Computed values

polar Pca2_1 Hf0.5Zr0.5O2(001) slab between the O faces of two RuO2(100) electrodes shorted together, 8 cation planes thick, ordered alloy, rutile RuO2 strained to fit the film, abrupt single-domain model, polarization counted from cubic fluorite, with 1/2 O removed and 1/2 N added for each outermost cation at its top interface, polarized toward the top interface | TASK on r2SCAN+rVV10 geometries (remark: the same calculation in HSE06 missed its lab check; an electrode reconstructed; the film became distorted at an interface) | electron barrier (interface that the polarization points away from): 4.39 eV | electron barrier (interface that the polarization points toward): 2.32 eV | hole barrier (interface that the polarization points away from): 0.95 eV | hole barrier (interface that the polarization points toward): 3.01 eV
amorphous HfOF2, reaction HfI* + 3 F* → Hf vacancy + HfF3I(g) at a top Hf atom (originally bonded to 6 F), 1.39 nm² cell | rev-vdW-DF2//r2SCAN+rVV10 (remark: not checked against measurements; one site of one small amorphous model) | desorption energy of the etch product: 2.17 eV
aqueous cleavage of the Si-Si bond of SiF3-SiH2PH2 (a cluster model of phosphorus-doped silicon) by HF, 3 further explicit waters, etchant at 1 mol/L, associative path | ωB97M-V/SMD//B3LYP-D4 (remark: this method missed its lab check) | gas-phase electronic part of the Gibbs energy barrier at 25 °C: 189.7 kJ/mol | continuum solvation part of the Gibbs energy barrier at 25 °C: -148.3 kJ/mol | zero-point part of the Gibbs energy barrier at 25 °C: 7.3 kJ/mol | thermal enthalpy part of the Gibbs energy barrier at 25 °C: -3.3 kJ/mol | entropic (-TΔS) part of the Gibbs energy barrier at 25 °C: 59.5 kJ/mol
sapphire (aluminium oxide), Ag_Al, charge +1, spin 1/2, about C1 symmetry, nucleus: O with 4 Al at 1.84 to 2.01 Å, 4.22 Å from the atom with the most spin | PBEsol on HSE06 geometries | isotropic ¹⁷O hyperfine coupling a: -5.90 MHz | axial ¹⁷O hyperfine coupling b (A∥ = a + 2b): -3.85 MHz | quadrupole coupling eQVzz/h of ¹⁷O: 2.02 MHz | net spin on the atom (in its Voronoi cell): 0.023 electrons